{"formula": "amorphous Si3N4 with 4.3 × 10¹⁴ F/cm² and 4.3 × 10¹⁴ NH/cm²", "case": "etch step (*N)SiF3 + H(g) → *NH + SiF3(g) (H• breaking the last Si-N back bond, from the N side; once the site has reacted with 2 HF), at a site with one Si that starts bonded to F at 1.57, F at 1.58, F at 1.58 and N at 1.67 Å, whose 1.67 Å bond breaks, 1.16 nm² cell", "xc": "r2SCAN+rVV10", "remark": "its edge-sharing tetrahedra may be unusually reactive; one patch of a glass that a learned potential made; one site of one small amorphous model; the surface is metastable, as it has a lower form", "equilibrium length of the product's new N-H bond [angstrom]": 1.01}